crystal & symmetry & case & theory & remark & ¹¹⁵In isotropic hyperfine constant [MHz] & axial hyperfine parameter b for indium-115 (with A∥ = a + 2b) [MHz] \\
\hline
InP & - & In-on-P antisite defect, charge +3, spin 1/2, about Cs symmetry, nucleus: In with 3 P at 2.49 to 2.56 Å and 1 In at 2.87 Å, 2.87 Å from the atom with the most spin, mean of 2 alike & PBEsol on HSE06 geometries & this charge is never the stable one; the isotropic part lacks core polarization & 216 & 59.8 \\
monoclinic HfO$_{2}$ & - & defect pair of an In-on-Hf substitution and an In-on-Hf substitution, charge -1, spin 1/2, about C1 symmetry, nucleus: In with 7 O at 2.11 to 2.31 Å, part of the defect, 2.19 Å from the atom with the most spin, mean of 2 alike & DD-PBE0 on HSE06 geometries & this charge is never the stable one; the isotropic part lacks core polarization & -69.7 & -1.30 \\
bixbyite In$_{2}$O$_{3}$ & #206 & As-on-O substitution, charge +2, spin 1/2, about C1 symmetry, nucleus: In with 5 O at 2.09 to 2.24 Å and 1 As at 2.76 Å, 2.76 Å from the atom with the most spin & PBEsol on HSE06 geometries & this charge is never the stable one; the isotropic part lacks core polarization & 37.2 & 17.8 \\
beta-Ga2O3 & C2/m & In on Ga's site next to Mg on Ga's site, charge +1, spin 1, on the Ga site with 6 O at a mean 2.00 Å and the Ga site with 6 O at a mean 2.00 Å, about C1 symmetry, nucleus: In with 6 O at 2.07 to 2.20 Å, part of the defect, 3.66 Å from the atom with the most spin & DD-PBE0 on HSE06 geometries & the isotropic part lacks core polarization & -3.15 & 0.29 \\